Simulation summary

Within hybrid DFT (HSE06), the La_Ca defect in scheelite-type CaMoO4 (remark: further charges may be stable) is found to have a 0–0 transition energy for hole capture starting from charge state 0 of 4.39 eV, a lattice reorganization energy λ (h⁺ capture, initial q = 0) of 1.03 eV, a mean phonon energy of the q → q + 1 hole-capture transition with q = 0 of 87 meV, a lower bound on the HR factor for hole capture at charge 0 of 11.8, a classical barrier for nonradiative hole capture in charge state 0 of 2.74 eV and a vertical emission energy for radiative hole capture by the 0 state of 3.36 eV.
The (10-1) surface of LaPt2Ge2 (P21/c) (ending in Ge (out of LaGe) over 2 Pt, Pt, LaGe, Ge, Ge, LaGe, Pt, 2 Pt, Pt, LaGe and Ge) was studied in DFT (r2SCAN), where its workfunction equals 4.4 eV.
Within DFT (r2SCAN), a (110) slab of gadolinium aluminum garnet (Gd3Al5O12) (terminated by a half-occupied layer of Al over O) is found to have an on-site magnetic moment μ of the outermost Gd atoms of 6.79 Bohr magnetons.
The Y_Hf-V_O complex in baddeleyite-type HfO2 was studied in PBE0, where its charge-state transition level (1+/0) referenced to the VBM equals 4.26 eV, its charge-state transition level (0/1-) referenced to the VBM equals 4.89 eV and its charge-state transition level (1-/2-) referenced to the VBM equals 5.98 eV.
Within r²SCAN with HSE06 band edges, the N_O defect in dolomite-type CaSn(BO3)2 (in the growth environment that most promotes this defect) is found to have a formation energy at the VBM for charge state +3 of 0.48 eV, a formation energy at the VBM for charge state +2 of 0.31 eV, a formation energy at the VBM for charge state +1 of 1.42 eV, a formation energy at the VBM for charge state 0 of 2.94 eV and a formation energy at the VBM for charge state -1 of 6.12 eV.
Within r²SCAN+rVV10 with HSE06 band edges, the V_Ca defect in monoclinic Ba2CaAl2As4 (C2/m, monoclinic) (in the growth environment that most promotes this defect) (remark: further charges may be stable) is found to have a formation energy with the Fermi level at midgap of 2.13 eV.
The Ca_i defect in orthorhombic Ca2MgAs2 (Cmc21, orthorhombic) was studied in r²SCAN+rVV10 with HSE06 band edges (remark: further charges may be stable), where its unpaired-electron count n_unp at a net charge of +2 equals 0.00 and its unpaired-electron count n_unp at a net charge of +1 equals 1.
Al on Zn's site in CdZn3Te4 (P-43m) was studied in DD-RSH-CAM (remark: further charges may be stable), where its charge-state transition level (1+/1-) referenced to the VBM equals 2.47 eV and its charge-state transition level (1+/1-) under the CBM equals 0.03 eV.